Computed values

Task: estimate the r2SCAN+rVV10 result for trimethylaluminium adsorbed on a full inhibitor layer of (dimethylamino)trimethylsilane (bound by SiMe3(NMe2) + H* → SiC3H9* + C2H7N; 2.8 per nm²), less one molecule per cell, on amorphous SiO2 film surface with an areal OH density of 4.1/nm² (1.45 nm² cell) (remark: one patch of a glass that a learned potential made; the slab has a lower form).
Answer: nearest-neighbour distance from the molecule's Al to surface O 2.02 Å, z-position of the precursor Al relative to the top heavy atom of the undisturbed layer -0.3 Å and Bader net charge of the adsorbate 0.02 e

Task: estimate the r2SCAN+rVV10 result for the (2×1) O/Mo(110) surface (1/2 ML O in 3-fold hollows) with an additional 7.2 adsorbed F per nm² (1.12 nm² cell) (remark: a rebuilt layer, which a real surface needn't reach; from a provisional projection).
Answer: mean F-Mo ICOHP for added F bonded to 3 Mo -1.95 eV and mean BO(F–Mo) by ICOBI, added F bonded to 3 Mo 0.21

Q: What does HSE06 (partly with r2SCAN force constants) give for InN (indium(III) nitride)?
A: The frequency of the highest phonon mode is 18.5 THz, the directionally averaged slow transverse sound velocity is 2.79 km/s, the fast S-wave velocity V_S1 averaged over propagation directions is 2.97 km/s and the directionally averaged longitudinal sound velocity is 5.74 km/s.

Task: estimate the r2SCAN+rVV10//rev-vdW-DF2 result for CH2C(C)C(C)CHO* on Ru(0001) (remark: the same calculation in rev-vdW-DF2 missed its lab check).
Answer: formation energy referenced to gas-phase CH4, H2O and H2 6.86 eV

Q: What does rev-vdW-DF2 give for the decomposition of surface-bound N2H4 to surface-bound NH2NH and H on Rh(111) with 6.0 coadsorbed Cl atoms per nm² (1.01 nm² cell) (remark: not checked against measurements)?
A: The energy of reaction with all species adsorbed separately is 0.27 eV.

Q: What does r2SCAN meta-GGA give for an O atom (bonded to 1 In, 1 Ga and 2 Zn; 2.88 Å from the defect) at an O vacancy (charge +2; the missing O was bonded to 1 In, 1 Ga and 2 Zn; nearest metals Zn at 2.1 Å, Zn at 2.3 Å, In at 2.5 Å, Zn at 3.0 Å and Ga at 3.1 Å) in amorphous InGaZnO4 (cooled at 3 K/ps) (remark: not checked against measurements; a learned potential made the glass; includes a lasting rearrangement of the glass; without the cell's charged background, about 0.2 eV higher per unit of positive charge; with the core hole its sign may differ)?
A: The initial-state contribution to the O 1s binding energy shift from the average over O atoms in the defect-free film is 0.29 eV and the initial-state ΔBE(O 1s) vs. the same atom without the defect is 0.18 eV.

Q: What does HSE06 on r2SCAN+rVV10 geometries give for Ca/Si co-substituted wurtzite AlN with cation-site fractions of 12.5% Ca and 12.5% Si (stress-free, one quasi-random Al36Ca6Si6N48 cell, uniform polarization reversal through the layered hexagonal structure)?
A: The calculated E_g (at the transition state) is 3.6 eV.

Task: estimate the r2SCAN molecular dynamics result for the recoil ejection of Al from the surface of pristine (110) facet of RuAl (kick along the outward normal to the Al atom, which has 6 Al-Ru and 4 Al-Al bonds to the surface and lies 0.01 Å below the highest atom, 1.00 nm² cell at 0 K, one trajectory after a recoil of 7.821 eV).
Answer: outward normal displacement of Al at t = 7.29 fs 0.54 Å, outward normal displacement of Al at t = 15 fs 1.08 Å, outward normal displacement of Al at t = 22 fs 1.52 Å, outward normal displacement of Al at t = 31.51 fs 2.05 Å, outward normal displacement of Al at t = 42.53 fs 2.59 Å and outward normal displacement of Al at t = 52.99 fs 3.03 Å

Task: estimate the rev-vdW-DF2 result for substitutional Ti on the Si site 0.6 Å below the Ni-terminated δ-Ni2Si(100) surface (axes b < a < c).
Answer: height h of Ti above the top atoms of the bare surface -1.04 Å, off-site relaxation distance of titanium 0.44 Å, nearest-neighbor Ti–Ni distance 2.37 Å, AIM atomic charge q_Ti 1.20 e and maximum displacement of the host atoms 0.16 Å

Task: estimate the r2SCAN meta-GGA result for an In atom (bonded to 6 O at 2.10 to 2.26 Å) in amorphous InZnO_x (In/Zn = 5/1) (defect-free, quenched sample 1) (remark: such values missed their lab check, which had only other elements; a learned potential made the glass).
Answer: ¹¹⁵In C_Q 64 MHz and asymmetry η_Q of the quadrupole coupling tensor 0.85

Q: What does PBEsol ΔSCF on r2SCAN geometries give for Ga on Si's site in zinc-blende SiGe (F-43m) (an ordered alloy, charge -1, atom: Ge with 3 Si at 2.39 Å and 1 Ga at 2.41 Å, 2.4 Å from the defect) (remark: such values missed their lab check; one k-point can split like atoms by about 0.3 eV)?
A: The Ge 2p core-level binding energy shift from the defect-free crystal is -0.57 eV.

Q: What does B2GP-PLYP-D3(BJ)//ωB97X-D3(BJ) give for the gas-phase ion-pair formation e⁻ + FeCpEt(CO) → FeEt(CO)⁺ (rearranged) + Cp⁻ + e⁻ (remark: not checked against measurements; a ground state's spin is unsure)?
A: The thermochemical threshold at 0 K is 9.05 eV.